First-principles data

TiAg2Au (space group I4/mmm) was studied in WC, where its lowest optical phonon at the zone centre (negative if imaginary) equals 119.6 cm⁻¹.
magnesium gold gallium selenide (Mg2AuGaSe4) (space group I-42m, No. 121) (at 8 gigapascals) was studied in DFT (PBEsol), where its lowest optical phonon at the zone centre (negative if imaginary) equals -40.69 cm⁻¹.
Within Stillinger-Weber (force field), Hg7S3Te4 (space group Imm2, No. 44) is found to have a lowest optical phonon at the zone centre (negative if imaginary) of 26.04 cm⁻¹.
zirconium aluminum carbide (Zr6AlC) (space group R-3, No. 148) was studied in HSE06 hybrid DFT, where its lowest optical phonon at the zone centre (negative if imaginary) equals 77.03 cm⁻¹.
Within HSE06+D3(BJ), 2H-tantalum diselenide (+2.25% [1-100]/[0001] shear strain) is found to have a lowest optical phonon at the zone centre (negative if imaginary) of 21.52 cm⁻¹.
Within PET-OMat-S (machine-learned potential), LiCd2GaS4 (space group I-42m) (+1.5% biaxial strain in the (001) plane) is found to have a lowest optical phonon at the zone centre (negative if imaginary) of 64.13 cm⁻¹.
Within r2SCAN meta-GGA, ordered Cs0.5RbK0.5S (space group P-4m2, No. 115) is found to have a lowest optical phonon at the zone centre (negative if imaginary) of 46.87 cm⁻¹, a mean electronic relative permittivity of 3.055, a long-wavelength refractive index (mean over directions) of 1.748 and a birefringence (extraordinary less ordinary index) of 0.003.
Al3PAsSb (space group P3m1) (+0.8% biaxial strain in the (11-20) plane) was studied in r2SCAN meta-GGA, where its lowest optical phonon at the zone centre (negative if imaginary) equals 59.70 cm⁻¹, its mean lattice thermal conductivity at 300 K equals 36.52 W/(m K), its lattice thermal conductivity across the c axis at 300 K equals 42.46 W/(m K), its lattice thermal conductivity along the c axis at 300 K equals 24.66 W/(m K) and its mean lattice thermal conductivity at 300 K with a single isotope of each element equals 37.24 W/(m K).
scandium tin phosphide (Sc2SnP) (space group Cmcm, No. 63) was studied in HSE06 hybrid DFT, where its lowest optical phonon at the zone centre (negative if imaginary) equals 68.00 cm⁻¹.
V2Al intermetallic (space group Cmcm, No. 63) (at 6 gigapascals) was studied in r2SCAN meta-GGA, where its lowest optical phonon at the zone centre (negative if imaginary) equals 170.0 cm⁻¹.
Within GFN1-xTB (tight binding), SnZrTiWS8 (space group P-1, No. 2) is found to have a lowest optical phonon at the zone centre (negative if imaginary) of -77.20 cm⁻¹.
Within DFT (PBEsol), HgMn3Se2Te2 (space group P3m1, No. 156) (remark: not the ground state) is found to have a lowest optical phonon at the zone centre (negative if imaginary) of 20.56 cm⁻¹.
scandium aluminum nitride (Sc2AlN3) (space group I4/mmm, No. 139) (uniaxial strain ε = +0.75% along [001]) was studied in r2SCAN meta-GGA, where its lowest optical phonon at the zone centre (negative if imaginary) equals 49.24 cm⁻¹.
Within BEEF-vdW, Rb2CdZnP2 (space group P-6m2) is found to have a lowest optical phonon at the zone centre (negative if imaginary) of 38.94 cm⁻¹.
CdSnAs2 (cadmium tin arsenide) (space group P-4m2, No. 115) was studied in r2SCAN meta-GGA, where its lowest optical phonon at the zone centre (negative if imaginary) equals 44.65 cm⁻¹, its mean lattice thermal conductivity at 300 K equals 10.65 W/(m K), its lattice thermal conductivity across the c axis at 300 K equals 11.25 W/(m K), its lattice thermal conductivity along the c axis at 300 K equals 9.455 W/(m K) and its mean lattice thermal conductivity at 300 K with a single isotope of each element equals 10.96 W/(m K). Experiment gives CdSnAs2 (I-42d) a thermal conductivity of 4 W/(m K) (298 K). Experiment gives CdSnAs2 (chalcopyrite, I-42d) a thermal conductivity of 4 W/(m K) (300 K).
lanthanum zirconium cobalt silicide (LaZrCo2Si2) (space group P-3m1, No. 164) ((0001) in-plane biaxial strain of -2%) was studied in r2SCAN meta-GGA, where its lowest optical phonon at the zone centre (negative if imaginary) equals 71.72 cm⁻¹.